Q: What does r2SCAN with HSE06 band edges give for PdSb on top of 6H-SiC (000-1) (remark: this method failed its lab check)?
A: The n-type Schottky barrier height is 1.00 eV and the p-type Schottky barrier height is 1.91 eV.